Computed values

half-Heusler TiRhSb in F-43m; PBEsol (remark: without LO-TO splitting); highest-frequency Γ mode without LO–TO splitting: 233 cm⁻¹
YTaAl in P4/nmm; PBEsol (remark: without LO-TO splitting); highest-frequency Γ mode without LO–TO splitting: 299 cm⁻¹
AsGeSe in C2/m, No. 12; PET-OMAD-S+D3(BJ) (machine-learned potential) (remark: without LO-TO splitting); highest-frequency Γ mode without LO–TO splitting: 302 cm⁻¹
Co5Se8 in F-43m, No. 216; SevenNet-l3i5 (machine-learned potential) (remark: without LO-TO splitting); highest-frequency Γ mode without LO–TO splitting: 252 cm⁻¹
NiPtTiZn in I-4m2, No. 119; SevenNet-0 (machine-learned potential) (remark: doubtful: it relaxed to a cell whose proportions differ from the given one's by over 8%; without LO-TO splitting); highest-frequency Γ mode without LO–TO splitting: 181 cm⁻¹
Mg5STe4 in I-4m2; PET-MAD-S 1.6+D3(BJ) (machine-learned potential) (remark: without LO-TO splitting); highest-frequency Γ mode without LO–TO splitting: 334 cm⁻¹
SiTiZr in I4/mmm, No. 139; PBEsol (remark: without LO-TO splitting); highest-frequency Γ mode without LO–TO splitting: 345 cm⁻¹
Au2Ba8P in C2/m, No. 12; PBEsol (remark: without LO-TO splitting); highest-frequency Γ mode without LO–TO splitting: 195 cm⁻¹
Ag2GaInSr in Imm2, No. 44; PET-OMat-S (machine-learned potential) (remark: without LO-TO splitting); highest-frequency Γ mode without LO–TO splitting: 174 cm⁻¹
Ga3Ir2Mg3Rh in P-62m, No. 189; PBEsol (remark: without LO-TO splitting); highest-frequency Γ mode without LO–TO splitting: 303 cm⁻¹
Nb2RuTa2 in I4/mmm, No. 139; PBEsol (remark: without LO-TO splitting); highest-frequency Γ mode without LO–TO splitting: 255 cm⁻¹
BBaBiO4 in C2/m, No. 12; MACE-MPA-0 (machine-learned potential) (remark: without LO-TO splitting); highest-frequency Γ mode without LO–TO splitting: 1238 cm⁻¹
ordered In0.5Al0.5Se in P-1, No. 2; PBEsol (remark: without LO-TO splitting); highest-frequency Γ mode without LO–TO splitting: 410 cm⁻¹
CuNiSr2 in P63/mmc, No. 194; PET-OMat-S (machine-learned potential) (remark: without LO-TO splitting); highest-frequency Γ mode without LO–TO splitting: 200 cm⁻¹
Ag3Cu4 in Cm, No. 8; PET-OMAD-S (machine-learned potential) (remark: without LO-TO splitting); highest-frequency Γ mode without LO–TO splitting: 232 cm⁻¹
HgZn3SSe3 in Cm; Stillinger-Weber (force field) (remark: without LO-TO splitting); highest-frequency Γ mode without LO–TO splitting: 429 cm⁻¹
BaCu2Si in Pmmn, No. 59; PET-OMat-S (machine-learned potential) (remark: without LO-TO splitting); highest-frequency Γ mode without LO–TO splitting: 321 cm⁻¹
La2AsSb in P4/mmm; PBEsol (remark: without LO-TO splitting); highest-frequency Γ mode without LO–TO splitting: 158 cm⁻¹
AgIn2SnSr in I4mm, No. 107; PBEsol (remark: without LO-TO splitting); highest-frequency Γ mode without LO–TO splitting: 177 cm⁻¹
Nb11Ta in Immm, No. 71; PBEsol (remark: without LO-TO splitting); highest-frequency Γ mode without LO–TO splitting: 202 cm⁻¹
ordered Ti2Ge0.5Si0.5 in P4/mcc, No. 124; MACE-MPA-0 (machine-learned potential) (remark: without LO-TO splitting); highest-frequency Γ mode without LO–TO splitting: 314 cm⁻¹
BaCaOSb2Sr2 in I4mm, No. 107; MACE-MPA-0 (machine-learned potential) (remark: without LO-TO splitting); highest-frequency Γ mode without LO–TO splitting: 255 cm⁻¹
YZr5In6 in Immm; SevenNet-l3i5 (machine-learned potential) (remark: without LO-TO splitting); highest-frequency Γ mode without LO–TO splitting: 166 cm⁻¹
Pd5Sn2 in Ibam, No. 72; PBEsol (remark: without LO-TO splitting); highest-frequency Γ mode without LO–TO splitting: 229 cm⁻¹
AsPVW in Pmn21, No. 31; SevenNet-0 (machine-learned potential) (remark: without LO-TO splitting); highest-frequency Γ mode without LO–TO splitting: 356 cm⁻¹
AcBi2Li3 in P-3m1, No. 164; PET-MAD-S 1.6 (machine-learned potential) (remark: without LO-TO splitting); highest-frequency Γ mode without LO–TO splitting: 322 cm⁻¹
Ir6Al2B in Fm-3m; PET-OMAD-S (machine-learned potential) (remark: without LO-TO splitting); highest-frequency Γ mode without LO–TO splitting: 753 cm⁻¹
Bi2CaIn2Sn in Pmc21, No. 26; PBEsol (remark: without LO-TO splitting); highest-frequency Γ mode without LO–TO splitting: 195 cm⁻¹
Zr4Zn2S in C2/m; PBEsol (remark: without LO-TO splitting); highest-frequency Γ mode without LO–TO splitting: 407 cm⁻¹
Cu2GeSeTe2 in Imm2, No. 44; PET-OMat-S (machine-learned potential) (remark: without LO-TO splitting); highest-frequency Γ mode without LO–TO splitting: 209 cm⁻¹
IrO4Ti in I41md, No. 109; SevenNet-0 (machine-learned potential) (remark: without LO-TO splitting); highest-frequency Γ mode without LO–TO splitting: 689 cm⁻¹
C3HfNbW in P3m1, No. 156; PET-MAD-S 1.6 (machine-learned potential) (remark: without LO-TO splitting); highest-frequency Γ mode without LO–TO splitting: 635 cm⁻¹